Calculated properties

the gas-phase reaction CH3CH2NHCH3 → CH3NHCH2 + CH3 by PBE0-D3(BJ) -> molar reaction enthalpy at 298 K 331.3 kJ/mol, molar reaction entropy at 298 K, 1 bar 170 J/(mol K)
gas-phase reaction SiI3N(C(CH3)(NCH(CH3)2))(CH(CH3)2) → CH3CH(CH3)NC(CH3)NC(CH3)CH3 + SiHI3 by RPBE//PBE0-D3(BJ) (remark: not checked against measurements) -> molar reaction enthalpy at 298 K 73.7 kJ/mol
gas-phase reaction SnH3(nPr) → SnH2 + C3H8 by ωB97M-V//PBE0-D3(BJ) (remark: not checked against measurements) -> enthalpy change of the reaction at 298 K 53.3 kJ/mol, Gibbs free energy change of the reaction at 298 K and 1 bar 10 kJ/mol, Gibbs free energy change of the reaction at 500 K and 1 bar -19 kJ/mol, Gibbs free energy change of the reaction at 700 K and 1 bar -48 kJ/mol
gas-phase reaction cyclo[CH(SiI3)CHCHCHCH] → cyclo[CH(SiI2)CHCHCHCH] + I by r²SCAN-D4//PBE0-D3(BJ) (remark: not checked against measurements) -> molar reaction enthalpy at 298 K 273.0 kJ/mol
gas-phase reaction AlF → Al + F by r²SCAN-D4//PBE0-D3(BJ) (remark: not checked against measurements) -> molar reaction enthalpy at 298 K 662.4 kJ/mol
the gas-phase reaction BiPh3 + H2O → BiPh2(OH) + C6H6 by PBE0-D3(BJ) (remark: not checked against measurements) -> enthalpy change of the reaction at 298 K -19.4 kJ/mol, ΔS of reaction at T = 298 K and p = 1 bar 23 J/(mol K)
gas-phase reaction SiCl3(OtBu) → SiCl3(OH) + Me2C=CH2 by ωB97M(2)//PBE0-D3(BJ) (remark: not checked against measurements) -> enthalpy change of the reaction at 298 K 68.9 kJ/mol
gas-phase reaction Si(CH3)3(NHSi(CH3)3) + Si(NH2)(OSiH3)3 → Si(CH3)3(NHSi(OSiH3)3) + Si(CH3)3(NH2), second reactant: a molecular model of an amino group on oxide; surface modeled: silicon oxynitride by r²SCAN-D4//ωB97X-D3(BJ) (remark: not checked against measurements) -> ΔH of reaction at 298 K -6.2 kJ/mol
gas-phase reaction HfBr3 → HfBr2 + Br by ωB97M(2)//PBE0-D3(BJ) (remark: not checked against measurements) -> molar reaction enthalpy at 298 K 434.4 kJ/mol
gas-phase reaction Al(MeCp)Cl2 → AlCl2 + MeCp by CCSD(T)//PBE0-D3(BJ) (remark: not checked against measurements) -> molar reaction enthalpy at 298 K 332.2 kJ/mol
gas-phase reaction La(OEt)3 + NH3 → La(NH2)(OEt)2 + EtOH by PBE0-D3(BJ) (remark: not checked against measurements) -> enthalpy change of the reaction at 298 K 86.5 kJ/mol, ΔS of reaction at T = 298 K and p = 1 bar 26 J/(mol K)
gas-phase protolysis Mo(CH2CHCH2)Cp(CO)2 + HI → MoCpI(CO)2 + CH3CHCH2 by ωB97M-V//ωB97X-D3(BJ) (remark: this method missed its lab check on transition metals' reaction enthalpies) -> ΔH of reaction at 298 K -5.2 kJ/mol, ΔG_rxn (100 °C, 1 bar) -25.1 kJ/mol, ΔG_rxn (200 °C, 1 bar) -29.9 kJ/mol, ΔG_rxn (300 °C, 1 bar) -34.4 kJ/mol, ΔG_rxn (400 °C, 1 bar) -38.7 kJ/mol
gas-phase reaction Si(CH3)3(OC(CF3)(CHC(CF3)(O))) → Si(CH3)3(OC(CF3)(CHCO)) + CF3 by rev-vdW-DF2//PBE0-D3(BJ) (remark: not checked against measurements) -> molar reaction enthalpy at 298 K 318.9 kJ/mol
gas-phase reaction SiEt4 + H2O → SiEt3(OH) + C2H6 by PBE0-D3(BJ) -> enthalpy change of the reaction at 298 K -95.7 kJ/mol, ΔS of reaction at T = 298 K and p = 1 bar 24 J/(mol K)
the gas-phase reaction V(NMe2)4 → VH(NMe2)3 + MeN=CH2 by ωB97M(2)//PBE0-D3(BJ) (remark: not checked against measurements) -> enthalpy change of the reaction at 298 K 196.8 kJ/mol
gas-phase reaction Ti(C5Me5)(OMe)3 + H2O → Ti(OH)(OMe)3 + C5Me5H by ωB97M-V//PBE0-D3(BJ) (remark: not checked against measurements) -> enthalpy change of the reaction at 298 K 19.3 kJ/mol, Gibbs free energy change of the reaction at 298 K and 1 bar -1 kJ/mol, Gibbs free energy change of the reaction at 500 K and 1 bar -14 kJ/mol, Gibbs free energy change of the reaction at 700 K and 1 bar -27 kJ/mol
gas-phase reaction InCl2(NEt2) → InHCl2 + EtN=CHMe by PBE0-D3(BJ) (remark: not checked against measurements) -> enthalpy change of the reaction at 298 K 82.0 kJ/mol, ΔS of reaction at T = 298 K and p = 1 bar 174 J/(mol K)
gas-phase reaction Al(N(CH3)2)2I → AlH(N(CH3)2)I + CH3NCH2 by CCSD(T)//PBE0-D3(BJ) (remark: not checked against measurements) -> molar reaction enthalpy at 298 K 165.1 kJ/mol
gas-phase reaction GaCl2(NiPr2) → GaHCl2 + iPrN=CMe2 by ωB97M-V//PBE0-D3(BJ) (remark: not checked against measurements) -> enthalpy change of the reaction at 298 K 104.4 kJ/mol, Gibbs free energy change of the reaction at 298 K and 1 bar 47 kJ/mol, Gibbs free energy change of the reaction at 500 K and 1 bar 6 kJ/mol, Gibbs free energy change of the reaction at 700 K and 1 bar -35 kJ/mol
gas-phase reaction SiH(CH3)3 → SiH(CH3)2 + CH3 by r²SCAN-D4//PBE0-D3(BJ) (remark: not checked against measurements) -> molar reaction enthalpy at 298 K 352.7 kJ/mol
gas-phase reaction Ir(acac)(cod) + NH3 → Ir(NH2)(cod) + Hacac, acac: acetylacetonato, cod: 1,5-cyclooctadiene by r²SCAN-D4//PBE0-D3(BJ) (remark: not checked against measurements; a species has a lower, rearranged form) -> enthalpy change of the reaction at 298 K 177.8 kJ/mol
gas-phase reaction RuCp2 + NH3 → RuCp(NH2) + CpH by ωB97M(2)//PBE0-D3(BJ) (remark: not checked against measurements) -> enthalpy change of the reaction at 298 K 325.3 kJ/mol
reaction of ZnCl2 with N2H4 to form Zn(NH2NH)Cl and HCl in the gas phase by PW6B95-D3(BJ)//ωB97X-D3(BJ) -> ΔH of reaction at 298 K 113.4 kJ/mol
the gas-phase reaction MoOCl → MoO + Cl by ωB97M-V//PBE0-D3(BJ) -> molar reaction enthalpy at 298 K 466.8 kJ/mol
gas-phase reaction SiHCl3 + H2O → SiHCl2(OH) + HCl by PBE0-D3(BJ) -> enthalpy change of the reaction at 298 K -12.4 kJ/mol, ΔS of reaction at T = 298 K and p = 1 bar 5 J/(mol K)
gas-phase reaction MoF6 + Si(CH3)(OSiH3)3 → Mo(CH3)F5 + SiF(OSiH3)3, second reactant: a molecular model of a methyl; surface modeled: a low-k organosilicate by PBE0-D3(BJ)//ωB97X-D3(BJ) (remark: not checked against measurements) -> ΔH of reaction at 298 K -17.8 kJ/mol
the gas-phase reaction Ga(tBu)3 + HF → Ga(tBu)2F + isobutane by CCSD(T)//PBE0-D3(BJ) -> enthalpy change of the reaction at 298 K -138.8 kJ/mol
reaction of TaI5 with HCOOH to form Ta(HCOO)I4 and HI in the gas phase by PW6B95-D3(BJ)//ωB97X-D3(BJ) (remark: the same calculation in ωB97M-V missed its lab check on transition metals' reaction enthalpies) -> ΔH of reaction at 298 K -16.7 kJ/mol
gas-phase reaction Hf(NMe2)3(StBu) → Hf(NMe2)3(SH) + Me2C=CH2 by PBE0-D3(BJ) (remark: not checked against measurements) -> enthalpy change of the reaction at 298 K 71.7 kJ/mol, ΔS of reaction at T = 298 K and p = 1 bar 199 J/(mol K)
gas-phase reaction Mo(NtBu)2(Me-amd)2 + NH3 → Mo(NtBu)2(NH2)(Me-amd) + HMe-amd, Me-amd: N,N'-dimethylacetamidinato by PBE0-D3(BJ) (remark: not checked against measurements) -> enthalpy change of the reaction at 298 K 37.0 kJ/mol, ΔS of reaction at T = 298 K and p = 1 bar 40 J/(mol K)
the gas-phase abstraction AlH(CH3)2 + CH3 → AlH(CH2)(CH3) + CH4 by r²SCAN-D4//ωB97X-D3(BJ) -> ΔH of reaction at 298 K -26.0 kJ/mol
gas-phase protolysis Ru(EtCp)(dmpd) + HCl → Ru(dmpd)Cl + EtCpH, EtCpH: 1-ethylcyclopentadiene, dmpd: 2,4-dimethylpentadienyl by ωB97M-V//ωB97X-D3(BJ) (remark: this method missed its lab check on transition metals' reaction enthalpies) -> ΔH of reaction at 298 K 155.9 kJ/mol, ΔG_rxn (100 °C, 1 bar) 132.4 kJ/mol, ΔG_rxn (200 °C, 1 bar) 126.4 kJ/mol, ΔG_rxn (300 °C, 1 bar) 120.7 kJ/mol, ΔG_rxn (400 °C, 1 bar) 115.2 kJ/mol